Computed values

We ran GGA-PBEsol on CdHg5Te6 (P3m1, #156) (+1.6% uniaxial strain along [0001]) (remark: without LO-TO splitting) and found that its top optical phonon is 145 cm-1.

We ran vdW-DF-C09 on HgZn4S3Te2 (Imm2, #44) and found that its mean electron mass is 0.08 m_e.

We ran MACE-MPA-0+D3(BJ) (machine-learned potential) on Cs4KCuO2Se (P4/mmm, #123) and found that its elastic constant C44 is 7.37 GPa, its Poisson's ratio (Hill average) is 0.309, its longitudinal speed of sound in a polycrystal is 3.073 km/s, its transverse speed of sound in a polycrystal is 1.615 km/s and its elastic Debye temperature is 166.1 K.

When rock-salt barium monoxide (Fm-3m, #225) (+1.6% uniaxial strain along [001]) is calculated with GGA-PBEsol, the volume is 20.8 Å³/atom.

When Sn2C (Fm-3m, #225) is calculated with r²SCAN, the volume is 21.0 Å³/atom.

We ran r²SCAN on Ti2NbAu (Fm-3m, #225) and found that its phonon-limited resistivity at 300 K is 21.2 μΩ cm.

When HfRu2B2 (I4/mmm, #139) is calculated with HSE06, the energy of formation is -0.54 eV/atom.

When TiTaRe2 (Pmmm, #47) is calculated with HSE06, the transverse speed of sound in a polycrystal is 2.724 km/s and the elastic Debye temperature is 364.1 K.